Simulation summary

Calculations on NiAs2 (C2/c) (+1% uniaxial strain along [001]) with DFT (PBEsol) yield an E_strain of 1.398 meV atom⁻¹ and a stress along the uniaxial loading direction (positive for tension) of 2.662 GPa.
With PET-MAD-S 1.6 (machine-learned potential), we obtain for WMoO₆ (tungsten molybdenum oxide) (#4) (-2.25% uniaxial deformation along [010], cell otherwise fixed) an E_strain of 3.438 meV atom⁻¹ and a stress along the uniaxial loading direction (positive for tension) of -2.745 GPa.